- ordered Co4Si0.5Ge0.5 in P4/m: GGA-PBEsol energy of mixing from Co4Si and Co4Ge in the I4/m structure -0.618 meV/atom, Poisson's ratio (Hill average) 0.341, longitudinal speed of sound in a polycrystal 6.102 km/s, transverse speed of sound in a polycrystal 2.995 km/s, elastic Debye temperature 456.9 K